Relaxed structures from a DFT study of Ga on Al's site next to interstitial H in Al2O3 (C2/m); on the Al site with 4 O at a mean 1.77 Å

They can include metastable forms, forms that only their symmetry keeps from distorting, and reference structures, such as a clean host or a free molecule. Many lattices were held, and may come from another functional. Learned potentials proposed many of the starting structures, and made any amorphous part.

A supercell with the defect (75 Al, 1 Ga, 1 H and 114 O atoms, net moment 1 μB), relaxed in HSE06:
191
Lattice="1.3533 11.64 -5.4554 -10.4556 5.82 -5.4297 3.1978 7.275 10.8979" pbc="T T T"
Al -8.438 14.536 -9.272
Al -8.44 17.453 -9.267
O -8.033 14.553 -7.564
O -8.03 17.458 -7.563
O -8.06 11.66 -7.531
Al -5.225 13.099 -7.056
Al -5.219 16.006 -7.052
O -4.281 11.648 -6.764
O -4.285 14.55 -6.769
Al -8.359 10.194 -6.391
Al -8.353 13.107 -6.418
Al -2.439 14.55 -6.446
Al -8.343 16.006 -6.43
O -6.508 10.193 -5.794
O -0.607 11.636 -5.818
O -6.511 13.098 -5.8
O -6.51 16.005 -5.803
O -6.509 18.915 -5.8
O -2.596 10.185 -5.08
O -2.592 13.095 -5.082
O -8.499 14.551 -5.065
O -2.591 16.003 -5.089
O -8.497 8.732 -5.027
O -8.5 11.639 -5.047
Al -0.758 10.182 -4.456
Al -0.758 13.092 -4.46
Al -6.659 5.823 -4.436
Al -6.666 8.728 -4.425
Al -6.663 11.644 -4.431
Al -6.663 14.551 -4.439
Al -6.665 17.461 -4.437
Al -6.663 20.37 -4.436
O -4.821 8.732 -4.116
O 1.085 10.177 -4.131
O -4.819 11.64 -4.119
O 1.082 13.089 -4.127
O -4.82 14.55 -4.124
O -4.822 17.462 -4.124
Al -3.883 7.277 -3.832
Al -3.884 10.186 -3.825
Al -3.885 13.095 -3.835
Al -3.886 16.006 -3.849
O -6.97 4.366 -3.304
O -6.97 7.272 -3.295
O -1.068 8.729 -3.322
O -6.965 10.189 -3.296
O -1.068 11.637 -3.321
O -6.969 13.099 -3.301
O -1.062 14.547 -3.326
O -6.973 16.006 -3.303
O -6.972 18.915 -3.3
O -6.973 21.827 -3.305
O -3.46 16.005 -2.154
O -3.487 4.363 -2.126
O -3.489 7.278 -2.123
O -3.483 10.187 -2.12
O -3.48 13.092 -2.129
O -3.473 18.917 -2.136
Al -0.671 5.823 -1.62
Al -6.568 7.275 -1.59
Al -0.67 8.732 -1.615
Al -6.567 10.188 -1.591
Al -0.665 11.638 -1.614
Al -6.567 13.099 -1.594
Al -0.649 14.544 -1.625
Al -6.572 16.006 -1.594
Al -0.652 17.46 -1.624
Al -6.574 18.912 -1.589
Al -6.57 21.823 -1.598
O 0.261 4.366 -1.323
O -5.635 5.818 -1.307
O 0.26 7.279 -1.318
O -5.635 8.731 -1.304
O 0.27 10.184 -1.324
O -5.633 11.644 -1.306
O 0.277 13.088 -1.326
O -5.63 14.554 -1.316
O 0.274 16.003 -1.326
O -5.627 17.458 -1.314
O -5.636 20.369 -1.313
Al -3.791 5.82 -0.993
Al -3.793 8.73 -0.987
Al -3.792 11.642 -0.985
Al 2.116 13.092 -0.996
Al -3.784 14.55 -1.011
Al -3.778 17.458 -1.017
Al -3.795 20.369 -0.993
O -1.96 2.908 -0.366
O -1.961 5.82 -0.366
O -1.961 8.732 -0.365
O -1.957 11.638 -0.364
O -7.865 13.093 -0.352
O -1.935 14.536 -0.377
O -1.938 17.468 -0.368
O -7.861 10.186 -0.345
O -3.89 15.985 0.295
O -3.929 18.936 0.348
O -3.946 7.275 0.373
O -3.946 10.186 0.377
O 1.959 11.64 0.365
O -3.94 13.096 0.374
O 1.961 14.549 0.367
O -3.944 21.826 0.376
Al -2.078 15.974 0.948
Al -2.112 4.363 0.992
Al -2.112 7.274 0.994
Al -2.113 10.184 0.997
Al -8.013 11.643 1.014
Al -2.112 13.09 0.996
Al -2.087 18.947 0.955
O -0.273 4.363 1.326
O -0.272 7.274 1.323
O -6.174 8.733 1.337
O -0.271 10.185 1.32
O -6.171 11.645 1.34
O -0.27 13.096 1.321
O -6.193 14.531 1.331
O -0.262 16.008 1.317
O -6.274 17.525 1.302
O -0.264 18.915 1.323
O -6.166 20.351 1.342
Al 0.657 2.907 1.627
Al 0.658 5.818 1.619
Al -5.239 7.277 1.617
Al 0.662 8.729 1.609
Al -5.239 10.188 1.625
Al 0.663 11.64 1.609
Al -5.232 13.102 1.629
Al 0.668 14.548 1.61
Ga -5.214 16.066 1.637
Al 0.676 17.461 1.613
Al -5.215 18.883 1.635
H -3.867 17.448 2.048
O -2.417 5.819 2.13
O -2.42 8.729 2.131
O -2.422 11.64 2.135
O -2.421 14.561 2.125
O -2.379 17.46 2.14
O -2.419 20.365 2.129
O 1.066 2.909 3.329
O 1.065 5.818 3.323
O 1.064 8.728 3.314
O -4.835 10.184 3.332
O 1.061 11.643 3.315
O -4.833 13.093 3.34
O 1.061 14.556 3.314
O 1.06 17.459 3.322
O 1.067 20.368 3.319
O -4.841 15.983 3.431
Al -2.011 8.732 3.833
Al -2.022 11.641 3.842
Al -2.036 14.55 3.84
Al -2.001 17.462 3.887
O -1.08 7.277 4.129
O -1.083 10.188 4.127
O -6.988 11.639 4.145
O -1.093 13.1 4.125
O -1.088 15.999 4.133
O -6.998 14.544 4.153
Al 0.758 10.184 4.446
Al 0.751 13.103 4.446
Al 0.763 4.365 4.461
Al 0.762 7.276 4.455
Al -5.146 11.635 4.469
Al -5.159 14.529 4.504
Al 0.759 16.002 4.46
Al 0.762 18.917 4.458
O -3.3 8.737 5.084
O 2.579 10.182 5.072
O -3.311 11.639 5.095
O 2.571 13.107 5.068
O -3.31 14.542 5.11
O 2.594 16.006 5.079
O 0.607 5.818 5.818
O 0.601 8.728 5.814
O 0.589 11.641 5.811
O -5.302 13.092 5.839
O 0.599 14.558 5.811
Al 2.434 8.734 6.442
Al 2.39 11.649 6.442
Al 2.444 14.545 6.442
Al -3.467 10.192 6.455
O -1.625 10.183 6.778
O -1.621 13.097 6.781
Al -0.683 8.733 7.067
Al -0.695 11.64 7.068
O 2.118 7.272 7.578
O 2.108 10.183 7.58
O 2.083 13.109 7.582
Al 2.528 7.271 9.283
Al 2.53 10.182 9.282
